Computed values

Crystal; Space group; Method; Result
C11H12N2O; P2_1, no. 4; r²SCAN+rVV10; E_f -0.09 eV atom⁻¹
Ca2YAgTe4; P2/m; r²SCAN+rVV10; "C44 24.8 GPa; C55 27.6 GPa; C66 26.2 GPa; C15 -8.7 GPa; C25 6.4 GPa; C35 0.9 GPa"